Computed values

With PBE+U, we obtain for Ti4TeS3 (space group P-6m2) a density of states within about 0.2 eV of the Fermi energy of 0.583 states/eV per atom.
With DFT-PBEsol, we obtain for ordered InSb0.5As0.5 (space group P-4m2, no. 115) a volume of 31 Å³ per atom.